Computed values

amorphous SiO2 with 4.1 F per nm², etch step (*O)3SiF + CHF3(g) → (*O)2SiF2 + *OCHF2 (CHF3 breaking the Si-O back bond), at the Si that starts bonded to F at 1.56, O at 1.61, O at 1.62 and O at 1.64 Å, whose 1.64 Å bond breaks, 1.45 nm² cell
functional: r2SCAN+rVV10
remark: one patch of a glass that a learned potential made; one site of one small amorphous model; the surface is metastable, as it has a lower form
Si-F distance at the transition state (a bond that the reaction forms): 1.69 Å
O-C distance at the transition state (a bond that the reaction forms): 2.38 Å
F-C distance at the transition state (a bond that the reaction breaks): 2.32 Å
Si-O distance at the transition state (a bond that the reaction breaks): 1.76 Å
lower bound on the transition state's imaginary frequency: 220 cm-1

a-InZnO (In:Zn = 2:1), O atom (neighbours Zn at 2.03 Å (which has 4 O), In at 2.14 Å (5 O), In at 2.25 Å (6 O), In at 2.29 Å (6 O); 2.67 Å from the defect) at an O vacancy (charge 0; the missing O was bonded to 3 In and 1 Zn; nearest metals In at 1.7 Å, In at 2.2 Å, Zn at 2.3 Å, In at 2.7 Å and Zn at 3.4 Å)
functional: r2SCAN meta-GGA
remark: such values missed their lab check; a learned potential made the glass; it may ionize in a larger cell
quadrupole coupling C_Q of ¹⁷O: 2.33 MHz
field-gradient asymmetry η: 0.51

the reaction SiH3N(CH3)2* → N(CH3)2* + SiH3* on Ni-terminated δ-Ni2Si(100) (axes b < a < c) precovered with 22.9 Ni per nm², 1.05 nm² cell
functional: r2SCAN+rVV10//rev-vdW-DF2
remark: the same calculation in rev-vdW-DF2 missed its lab check on clean surfaces' barriers; may include the slab's own magnetism; a pose with a barely broken bond is lower; an adsorbed state may be short-lived; it may split as it lands
activation barrier from the adsorbed reactant: 1.36 eV

gas-phase ligand exchange W((CH3)3CN)2(N(CH3)2)2 + BH3 → WH((CH3)3CN)2(N(CH3)2) + BH2N(CH3)2
functional: ωB97X-D3(BJ)
W-N distance (reacting bond in the first reactant): 1.97 Å
W-N Mayer bond order (reacting bond in the first reactant): 1.06
Hirshfeld charge on the W in the first reactant: 0.65 e
B-H distance (reacting bond in the second reactant): 1.20 Å
B-H Mayer bond order (reacting bond in the second reactant): 0.98
Hirshfeld charge on the B in the second reactant: 0.18 e